Formula; System; Method; Remark; Result
amorphous HfO2 with 6.7 OH per nm², carrying the product of O-H* + MoO2Br2 → O-MoO2Br* + HBr; reaction MoO2Br* + H2 → MoHOBr(OH)*, 1.19 nm² cell, gas at 10 Pa; transition-state theory on HSE06-D3(BJ)//r2SCAN+rVV10; "not checked against measurements; one patch of a glass that a learned potential made; with estimated vibrations"; log10[k(250 °C)/s⁻¹] for the adsorbed precursor state reacting -4.5
α-cristobalite SiO2(101) with 4.9 single silanols per nm²; reaction Mo(CO)6 → Mo(CO)5* + CO, 1.63 nm² cell, gas at 10 Pa; transition-state theory on rev-vdW-DF2//r2SCAN+rVV10; this method missed its lab check on sticking probabilities; "Arrhenius parameter Ea for the rate constant from the adsorbed state at 250 °C 1.32 eV; log10[k(250 °C)/s⁻¹] for the adsorbed precursor state reacting 0.3; decadic logarithm of the reverse reaction rate constant, k in s⁻¹, at 250 °C 6.7; lg of the reactive collision probability at the surface at 250 °C -13.3"